r2SCAN meta-GGA run on Ca2N2Sn3Sr5 (space group Cmmm, no. 65) finished: Ca-site Vzz = -7.88 ×10²¹ V/m², electric field gradient asymmetry η at the calcium nucleus = 0.10, Ca quadrupolar coupling constant CQ (absolute value) = 7.77 MHz, position of the highest-frequency peak in the calcium NQR spectrum = 1.66 MHz, N-site Vzz = 1.90 ×10²¹ V/m², electric field gradient asymmetry η at the nitrogen nucleus = 0.10
r2SCAN+rVV10 run on BiSn4 (space group P2_1/c, no. 14) finished: Bi-site Vzz = 15.2 ×10²¹ V/m², electric field gradient asymmetry η at the bismuth nucleus = 0.51, Bi quadrupolar coupling constant CQ (absolute value) = 155 MHz, position of the highest-frequency peak in the bismuth NQR spectrum = 25.3 MHz
r2SCAN+rVV10 run on Mn3Si2Te6 (space group P-31c) finished: Si-site Vzz = -2.70 ×10²¹ V/m², electric field gradient asymmetry η at the silicon nucleus = 0.00, Te-site Vzz = 42.1 ×10²¹ V/m², electric field gradient asymmetry η at the tellurium nucleus = 0.36
r2SCAN meta-GGA run on Zr2Ni2Rh (space group P4/mbm) finished: Zr-site Vzz = -0.26 ×10²¹ V/m², electric field gradient asymmetry η at the zirconium nucleus = 0.17, Zr quadrupolar coupling constant CQ (absolute value) = 1.12 MHz, position of the highest-frequency peak in the zirconium NQR spectrum = 0.334 MHz, Ni-site Vzz = 8.05 ×10²¹ V/m², electric field gradient asymmetry η at the nickel nucleus = 0.36
r2SCAN+rVV10 run on BaPd2Sb2 (space group P2_1/m, no. 11) finished: Ba-site Vzz = 1.77 ×10²¹ V/m², electric field gradient asymmetry η at the barium nucleus = 0.15, Ba quadrupolar coupling constant CQ (absolute value) = 10.1 MHz, position of the highest-frequency peak in the barium NQR spectrum = 5.06 MHz
r2SCAN meta-GGA run on SrCu2Ga3 (space group P6/mmm) finished: Sr-site Vzz = 3.95 ×10²¹ V/m², electric field gradient asymmetry η at the strontium nucleus = 0.00, Sr quadrupolar coupling constant CQ (absolute value) = 29.1 MHz, position of the highest-frequency peak in the strontium NQR spectrum = 4.85 MHz, Cu-site Vzz = -0.70 ×10²¹ V/m², electric field gradient asymmetry η at the copper nucleus = 0.00
r2SCAN meta-GGA run on IrNb14Ru (space group Cmmm, no. 65) finished: Ru-site Vzz = 11.2 ×10²¹ V/m², electric field gradient asymmetry η at the ruthenium nucleus = 0.31, Ru quadrupolar coupling constant CQ (absolute value) = 124 MHz, position of the highest-frequency peak in the ruthenium NQR spectrum = 36.6 MHz
r2SCAN meta-GGA run on O9Sc2Se3 (space group P6_3/m, no. 176) finished: Sc-site Vzz = 0.069 ×10²¹ V/m², electric field gradient asymmetry η at the scandium nucleus = 0.00, Sc quadrupolar coupling constant CQ (absolute value) = 0.368 MHz, position of the highest-frequency peak in the scandium NQR spectrum = 0.079 MHz, Se-site Vzz = -36.7 ×10²¹ V/m², electric field gradient asymmetry η at the selenium nucleus = 0.01
r2SCAN meta-GGA run on AsSc4SnTe2 (space group P2/m, no. 10) finished: Sn-site Vzz = -1.72 ×10²¹ V/m², electric field gradient asymmetry η at the tin nucleus = 0.12, As-site Vzz = -0.56 ×10²¹ V/m², electric field gradient asymmetry η at the arsenic nucleus = 0.50, As quadrupolar coupling constant CQ (absolute value) = 4.24 MHz, position of the highest-frequency peak in the arsenic NQR spectrum = 2.21 MHz
r2SCAN meta-GGA run on Ti8TaNb2 (space group C2/m) finished: Ta-site Vzz = -13.0 ×10²¹ V/m², electric field gradient asymmetry η at the tantalum nucleus = 0.83, Ta quadrupolar coupling constant CQ (absolute value) = 1000 MHz, position of the highest-frequency peak in the tantalum NQR spectrum = 199 MHz, Nb-site Vzz = -5.50 ×10²¹ V/m², electric field gradient asymmetry η at the niobium nucleus = 0.55
r2SCAN meta-GGA run on K5ClF4 (space group R-3m) finished: Cl-site Vzz = 2.94 ×10²¹ V/m², electric field gradient asymmetry η at the chlorine nucleus = 0.00, Cl quadrupolar coupling constant CQ (absolute value) = 5.81 MHz, position of the highest-frequency peak in the chlorine NQR spectrum = 2.90 MHz
r2SCAN+U run on Cd2F8MoNa (space group Cmmm, no. 65) finished: Mo-site Vzz = 3.34 ×10²¹ V/m², electric field gradient asymmetry η at the molybdenum nucleus = 0.87, Mo quadrupolar coupling constant CQ (absolute value) = 1.78 MHz, position of the highest-frequency peak in the molybdenum NQR spectrum = 0.481 MHz
r2SCAN meta-GGA run on W5MnIr6 (space group Immm) finished: Mn-site Vzz = -1.28 ×10²¹ V/m², electric field gradient asymmetry η at the manganese nucleus = 0.61, Mn quadrupolar coupling constant CQ (absolute value) = 10.2 MHz, position of the highest-frequency peak in the manganese NQR spectrum = 2.89 MHz
r2SCAN meta-GGA run on InLuRh (space group Pnma, no. 62) finished: In-site Vzz = -10.4 ×10²¹ V/m², electric field gradient asymmetry η at the indium nucleus = 0.36, In quadrupolar coupling constant CQ (absolute value) = 195 MHz, position of the highest-frequency peak in the indium NQR spectrum = 32.1 MHz
r2SCAN meta-GGA run on VW2Cr (space group P4/mmm) finished: V-site Vzz = 1.09 ×10²¹ V/m², electric field gradient asymmetry η at the vanadium nucleus = 0.00, V quadrupolar coupling constant CQ (absolute value) = 1.37 MHz, position of the highest-frequency peak in the vanadium NQR spectrum = 0.294 MHz, W-site Vzz = 0.53 ×10²¹ V/m², electric field gradient asymmetry η at the tungsten nucleus = 0.00
r2SCAN+U run on Ba2CaCu2ZnO6 (space group P4/mmm) finished: Ba-site Vzz = 3.71 ×10²¹ V/m², electric field gradient asymmetry η at the barium nucleus = 0.00, Ba quadrupolar coupling constant CQ (absolute value) = 21.2 MHz, position of the highest-frequency peak in the barium NQR spectrum = 10.6 MHz, Ca-site Vzz = -1.13 ×10²¹ V/m², electric field gradient asymmetry η at the calcium nucleus = 0.00
r2SCAN meta-GGA run on Hf3NbC2N2 (space group R-3m) finished: Nb-site Vzz = -1.73 ×10²¹ V/m², electric field gradient asymmetry η at the niobium nucleus = 0.00, Nb quadrupolar coupling constant CQ (absolute value) = 13.4 MHz, position of the highest-frequency peak in the niobium NQR spectrum = 2.23 MHz, C-site Vzz = 0.21 ×10²¹ V/m², electric field gradient asymmetry η at the carbon nucleus = 0.00
r2SCAN meta-GGA run on Cd2F9MgTl3 (space group P-3m1, no. 164) finished: Mg-site Vzz = 0.082 ×10²¹ V/m², electric field gradient asymmetry η at the magnesium nucleus = 0.00, Mg quadrupolar coupling constant CQ (absolute value) = 0.395 MHz, position of the highest-frequency peak in the magnesium NQR spectrum = 0.118 MHz, Cd-site Vzz = -0.24 ×10²¹ V/m², electric field gradient asymmetry η at the cadmium nucleus = 0.00
r2SCAN+rVV10 run on C13H9CuN3O3S2 (space group P-1, no. 2) finished: Cu-site Vzz = -9.93 ×10²¹ V/m², electric field gradient asymmetry η at the copper nucleus = 0.94, Cu quadrupolar coupling constant CQ (absolute value) = 52.8 MHz, position of the highest-frequency peak in the copper NQR spectrum = 30.0 MHz
r2SCAN+rVV10 run on NpPb2Se6Tl3 (space group C2/m, no. 12) finished: Pb-site Vzz = 1.61 ×10²¹ V/m², electric field gradient asymmetry η at the lead nucleus = 0.33
r2SCAN+rVV10 run on AgSbSr (space group P6_3/mmc, no. 194) finished: Sb-site Vzz = -12.6 ×10²¹ V/m², electric field gradient asymmetry η at the antimony nucleus = 0.00, Sb quadrupolar coupling constant CQ (absolute value) = 166 MHz, position of the highest-frequency peak in the antimony NQR spectrum = 49.7 MHz
r2SCAN meta-GGA run on FeMn3W2 (space group R-3m, no. 166) finished: W-site Vzz = -1.96 ×10²¹ V/m², electric field gradient asymmetry η at the tungsten nucleus = 0.67, Mn-site Vzz = -1.09 ×10²¹ V/m², electric field gradient asymmetry η at the manganese nucleus = 0.33, Mn quadrupolar coupling constant CQ (absolute value) = 8.73 MHz, position of the highest-frequency peak in the manganese NQR spectrum = 2.57 MHz
r2SCAN meta-GGA run on Au4Ga2La3 (space group C2/m, no. 12) finished: Ga-site Vzz = 10.2 ×10²¹ V/m², electric field gradient asymmetry η at the gallium nucleus = 0.13, Ga quadrupolar coupling constant CQ (absolute value) = 42.3 MHz, position of the highest-frequency peak in the gallium NQR spectrum = 21.2 MHz
r2SCAN+rVV10 run on C24H24MnN6O8S2 (space group P-1) finished: Mn-site Vzz = 0.98 ×10²¹ V/m², electric field gradient asymmetry η at the manganese nucleus = 0.44, Mn quadrupolar coupling constant CQ (absolute value) = 7.82 MHz, position of the highest-frequency peak in the manganese NQR spectrum = 2.26 MHz, S-site Vzz = -2.63 ×10²¹ V/m², electric field gradient asymmetry η at the sulfur nucleus = 0.65
r2SCAN+rVV10 run on Ba2MnPuS5 (space group Cmc2_1, no. 36) finished: Mn-site Vzz = 5.27 ×10²¹ V/m², electric field gradient asymmetry η at the manganese nucleus = 0.33, Mn quadrupolar coupling constant CQ (absolute value) = 42.1 MHz, position of the highest-frequency peak in the manganese NQR spectrum = 12.4 MHz
r2SCAN meta-GGA run on Ir3La2NiSb4 (space group P-4m2, no. 115) finished: La-site Vzz = -2.74 ×10²¹ V/m², electric field gradient asymmetry η at the lanthanum nucleus = 0.70, La quadrupolar coupling constant CQ (absolute value) = 13.6 MHz, position of the highest-frequency peak in the lanthanum NQR spectrum = 2.77 MHz, Ni-site Vzz = 0.44 ×10²¹ V/m², electric field gradient asymmetry η at the nickel nucleus = 0.00
r2SCAN meta-GGA run on AuMnPd14 (space group P4/mmm, no. 123) finished: Mn-site Vzz = -0.65 ×10²¹ V/m², electric field gradient asymmetry η at the manganese nucleus = 0.00, Mn quadrupolar coupling constant CQ (absolute value) = 5.16 MHz, position of the highest-frequency peak in the manganese NQR spectrum = 1.55 MHz
r2SCAN meta-GGA run on CuPt (space group P-6m2, no. 187) finished: Cu-site Vzz = -2.64 ×10²¹ V/m², electric field gradient asymmetry η at the copper nucleus = 0.00, Cu quadrupolar coupling constant CQ (absolute value) = 14.1 MHz, position of the highest-frequency peak in the copper NQR spectrum = 7.03 MHz
r2SCAN meta-GGA run on CaLaIn (space group P63/mmc) finished: Ca-site Vzz = -0.15 ×10²¹ V/m², electric field gradient asymmetry η at the calcium nucleus = 0.00, Ca quadrupolar coupling constant CQ (absolute value) = 0.145 MHz, position of the highest-frequency peak in the calcium NQR spectrum = 0.031 MHz, La-site Vzz = -5.43 ×10²¹ V/m², electric field gradient asymmetry η at the lanthanum nucleus = 0.00
r2SCAN meta-GGA run on AgAsCa (space group Pnma, no. 62) finished: Ca-site Vzz = 0.79 ×10²¹ V/m², electric field gradient asymmetry η at the calcium nucleus = 0.18, Ca quadrupolar coupling constant CQ (absolute value) = 0.783 MHz, position of the highest-frequency peak in the calcium NQR spectrum = 0.167 MHz, Ag-site Vzz = -2.10 ×10²¹ V/m², electric field gradient asymmetry η at the silver nucleus = 0.67
r2SCAN meta-GGA run on InTa5S8 (space group C2/m) finished: In-site Vzz = 5.82 ×10²¹ V/m², electric field gradient asymmetry η at the indium nucleus = 0.08, In quadrupolar coupling constant CQ (absolute value) = 109 MHz, position of the highest-frequency peak in the indium NQR spectrum = 18.1 MHz
r2SCAN+rVV10 run on C11H8Cl4N3ORe (space group P-1, no. 2) finished: Re-site Vzz = -17.6 ×10²¹ V/m², electric field gradient asymmetry η at the rhenium nucleus = 0.57, Re quadrupolar coupling constant CQ (absolute value) = 825 MHz, position of the highest-frequency peak in the rhenium NQR spectrum = 234 MHz, O-site Vzz = -7.49 ×10²¹ V/m², electric field gradient asymmetry η at the oxygen nucleus = 0.19